| Crystal | Symmetry | Case | Functional | E_vac − E_VBM [eV] | experimental value |
|---|---|---|---|---|---|
| Ga2AlAs3 | P3m1 | (11-20) surface, 6.1 Å film | PBE+D4 | 5.00 | - |
| NaSb | #14 | (001) facet, 16.4 Å thick layer | DFT (PBEsol) | 3.44 | - |
| HgTe | F-43m | (110) surface, 4.7 Å film | DFT-LDA | 5.15 | HgTe (F-43m): ionisation energy = 5.5 eV (photoelectric threshold) |
| PbSnSSe | #160 | (11-20) facet, 4.3 Å thick layer | DFT (PBEsol) | 4.66 | - |
| rock-salt PbSe | - | (110) facet, 4.3 Å thick layer | DFT (PBEsol) | 4.80 | - |
| rhombohedral In2O3 | - | (0001) facet, 4.9 Å thick layer | AM05 | 5.57 | In2O3 (Ia-3): ionisation energy = 8.15 eV |
| wurtzite MgO | - | (10-10) facet, 11.4 Å thick layer | DFT-LDA | 5.74 | MgO (Fm-3m): ionisation energy = 9.1 eV (UPS) |
| Na3AsS4 | I-43m | (001) surface, 7.0 Å film | DFT-LDA | 6.19 | - |
| Ga5AlN6 | #157 | (10-10) facet, 14.4 Å thick layer | r2SCAN meta-GGA | 6.14 | - |
| wurtzite BP | P63mc | (11-20) surface, 7.9 Å film | HSEsol | 6.16 | - |
| α-cristobalite SiO2 | #92 | (100) facet, 7.6 Å thick layer | optB86b-vdW | 8.21 | SiO2 (amorphous): ionisation energy = 9.4 eV |
| Ge5SiP6 | - | ultrathin sheet | DFT (PBE) | 5.49 | - |